Computed values

Sc5CN4 (space group No. 87)
functional: HISS
N(E) within ~0.2 eV of E_F: 0.159 states/eV per atom

silver germanide Ag8Ge, (100) film, approximately 9 Å thick, with Au on the outermost Ag sites
functional: DFT-LDA
remark: doubtful
N(E) within ~0.2 eV of E_F: 0.235 states/eV per atom

Y2SiS (space group I41/amd)
functional: DFT-LDA
N(E) within ~0.2 eV of E_F: 0.235 states/eV per atom

Ni-Zn-Ga compound Ni6ZnGa8 (space group No. 148), (10-11)-oriented surface, 11.1 Å thick
functional: HSE
N(E) within ~0.2 eV of E_F: 0.291 states/eV per atom